Calculated properties

At the rev-vdW-DF2//r²SCAN+rVV10 level, a neutral N atom on Si's site in clean strained Si(001)-(2×1), ε_∥ = −3.0% (periodic surface cell, 2.22 nm²) (remark: r2SCAN+rVV10 missed its lab check; includes a rearrangement of the surface) shows a segregation energy from the ninth atomic layer to the top atomic layer (negative if favourable) of -1.94 eV, a segregation energy from the ninth atomic layer to the third atomic layer (between the dimer rows) (negative if favourable) of 0.04 eV, a segregation energy from the ninth atomic layer to the third atomic layer (under a dimer row) (negative if favourable) of -1.31 eV, a segregation energy from the ninth atomic layer to the fourth atomic layer (between the dimer rows) (negative if favourable) of -0.03 eV, a segregation energy from the ninth atomic layer to the fourth atomic layer (under a dimer row) (negative if favourable) of -1.16 eV and a segregation energy from the ninth atomic layer to the sixth atomic layer (negative if favourable) of -0.17 eV.